Computed values

Q: What does HSE give for BaScO₆I (space group P312)?
A: The electron effective mass is 0.65 m_e.

Task: estimate the PET-OMAD-S (machine-learned potential) result for Ga3In3P2Sb4 (space group Cm).
Answer: volume 28 Å³/atom

Q: What does HSEsol give for Cd₃PtGa₃Ge₂ (space group P6̄2m) (remark: doubtful)?
A: The density of states within about 0.2 eV of the Fermi level is 0.278 states/eV per atom.

Task: estimate the DFT-LDA result for ScHfNO2 (space group I212121) (+1% biaxial strain in the (001) plane).
Answer: hole mass (harmonic mean over directions) 0.934 m_e

Q: What does GGA-PBEsol give for MnPd₃Ni₄ (space group I4/mmm)?
A: The magnetic moment is 0.9 μB/atom.

Task: estimate the GGA-PBEsol result for La2Ni17 (space group R-3m) (on the lattice of La2Fe17).
Answer: calculated band gap 0.0 eV

Q: What does r²SCAN give for SrMg₄O₅ (space group C2/m) (ε_biax = +3% in the (001) plane)?
A: The lattice constant a is 10.42 Å, the lattice constant b is 3.147 Å, the lattice constant c is 7.907 Å, the density is 3.847 g/cm³, the mean distance to the nearest neighbour is 2.095 Å and the shortest distance from Sr to its first shell of neighbours is 2.443 Å.

Q: What does MS-PBEl give for LuLiSn₂ (space group P4/nmm) (remark: doubtful: it includes the strain energy of another functional's geometry)?
A: The formation energy is -0.4 eV/atom.

Q: What does GGA-PBEsol give for HfTi₂Ni₄Sb₄ (space group Ama2) (at the lattice parameters of HfTi₂Pt₄Sb₄) (remark: doubtful)?
A: The hole mass (harmonic mean over directions) is 0.630 m_e.

Q: What does MACE-MPA-0 (machine-learned potential) give for Co₇PtNi₂ (space group P3m1) (remark: without LO-TO splitting)?
A: The highest zone-center phonon is 260 cm-1.

Q: What does GGA-PBEsol give for La₄BiSbSe₂ (space group P2/m)?
A: The density of states within about 0.2 eV of the Fermi level is 0.473 states/eV per atom, the shear modulus (Hill average) is 33.98 GPa, the Young's modulus (Hill average) is 86.72 GPa, the Poisson's ratio (Hill average) is 0.276, the longitudinal speed of sound in a polycrystal is 3.949 km/s and the transverse speed of sound in a polycrystal is 2.196 km/s.

Task: estimate the PBEsol+U+SOC result for Gd2Rh3Al (space group R-3m) (at 5 GPa).
Answer: density of states within about 0.2 eV of the Fermi level 0.430 states/eV per atom, largest spin moment on one atom 6.893 μB and largest orbital moment on one atom, in size 0.008 μB

Task: estimate the GGA-PBEsol result for NaBa₃Ta₂O₉ (space group P3̄m1) (shear strain of +1.8% between the [11̄00] and [112̄0] directions).
Answer: density of states within about 0.4 eV of the Fermi level 0.651 states/eV per atom, energy relative to the unstrained cell 0.861 meV/atom and shear stress 1.075 GPa

Q: What does AM05 give for Pb₃SeO₆ (space group R3̄) (remark: doubtful: it includes the strain energy of another functional's geometry)?
A: The formation energy is -0.9 eV/atom.

Task: estimate the MACE-MPA-0 (machine-learned potential) result for Li7Ni2 (space group P-31m).
Answer: formation energy 0.1 eV/atom

Q: What does r²SCAN give for C6H2Cl2O4 (space group P21/c)?
A: The electron effective mass is 3.20 m_e.

Task: estimate the r²SCAN result for TiTaRe2Mo2 (space group Imm2) (at 5 GPa).
Answer: density of states within about 0.2 eV of the Fermi level 1.017 states/eV per atom

Task: estimate the WC result for Nb2VMn3 (space group P63/mmc) (spins parallel) (remark: doubtful).
Answer: largest spin moment on one atom 0.867 μB

Q: What does GGA-PBEsol give for Na₂SnBrI₃ (space group I4mm) (under 1.5 GPa pressure)?
A: The electron effective mass is 0.10 m_e.

Task: estimate the optPBE-vdW result for LiNbIrAl (space group P4₂22).
Answer: volume 15 Å³/atom

Q: What does DFT-LDA give for Mg₃IrO₆ (space group R3̄) (ε_biax = -1% in the (0001) plane)?
A: The density of states within about 0.4 eV of the Fermi level is 0.610 states/eV per atom.

Task: estimate the rVV10 result for C₅H₉Br₄Hg₂NO₂ (space group P1) (remark: doubtful: the cell isn't fully relaxed).
Answer: hole mass (harmonic mean over directions) 1.395 m_e, shear modulus (Hill average) 5.81 GPa, Young's modulus (Hill average) 15.37 GPa, Poisson's ratio (Hill average) 0.322 and longitudinal speed of sound in a polycrystal 2.314 km/s

Q: What does vdW-DF2 give for C₂H₄N₂S₂ (space group P2₁/c)?
A: The hole mass (harmonic mean over directions) is 1.609 m_e.

Task: estimate the r²SCAN result for NpTe (space group Pm3̄m).
Answer: volume 28 Å³/atom

Task: estimate the SCAN result for Cd₂Al₃GaTe₈ (space group C2) (remark: doubtful).
Answer: electron effective mass 0.50 m_e

Task: estimate the SevenNet-0 (machine-learned potential) result for rutile VO₂ (shear strain of +1.2% between the [110] and [001] directions).
Answer: energy relative to the unstrained cell 1.228 meV/atom and shear stress 0.115 GPa

Task: estimate the r²SCAN result for Rb₅AuO₂Se (space group P4/mmm).
Answer: bulk modulus 24 GPa

Q: What does GW (G0W0 from r²SCAN) give for CoSnF₆ (space group R3̄)?
A: The calculated band gap is 4.5 eV.

Q: What does vdW-DF-cx give for Hf₃Sn (space group P6₃/mmc) (remark: doubtful: it includes the strain energy of another functional's geometry)?
A: The formation energy is -0.3 eV/atom.

Q: What does BLYP give for Ni₉AuSn₂ (space group P4/mmm) (remark: doubtful: it includes the strain energy of another functional's geometry)?
A: The formation energy is 0.1 eV/atom.

Task: estimate the r²SCAN result for HgZn₂Te₃ (space group Cc).
Answer: formation energy -0.4 eV/atom

Task: estimate the HSE result for CuNiO2 (space group C2/m) (spins parallel).
Answer: largest spin moment on one atom 1.635 μB